[r2SCAN+U with independent particles and HSE06's gap, at 589 nm] Cu5V2O10 (P21/c), gap: HSE06, wavelength: 589, thickness: 30: refractive index n at 589 nm (below the direct band gap) = 2.35, refractive-index anisotropy Δn at 589 nm (when below the direct energy gap) = 0.130
[r2SCAN+rVV10] monoclinic ZrNi₃Ge₂ (C2/m): average volume per atom = 13.7 A^3/atom